Calculated properties

PET-OMat-S (machine-learned potential) gives NbIr₄Al in F4̄3m a formation energy of -0.11 eV per atom.

HSE06 gives Ta2Co2AlAs in Ama2 a formation energy of -0.39 eV per atom.

vdW-DF gives BaIrAlO₆ in P3̄1m (remark: doubtful: it includes the strain energy of another functional's geometry) a formation energy of -1.79 eV per atom.

SevenNet-l3i5 (machine-learned potential) predicts that Fe₃Au₈ in C2/m (remark: doubtful: it relaxed to a cell whose proportions differ from the given one's by over 8%) has a formation energy of 0.11 eV per atom.

LDA gives cubic PbVO₃ in Pm3̄m (remark: doubtful: it includes the strain energy of another functional's geometry) a formation energy of -2.26 eV per atom.

PBEsol predicts that Au2ZnSiS4 in Pc has a formation energy of -0.40 eV per atom.

r2SCAN-L gives Ga2SiSe in Aem2 a formation energy of -0.27 eV per atom.

PET-OMat-S (machine-learned potential) gives Cs₂PbClI₃ in Immm a formation energy of -1.43 eV per atom.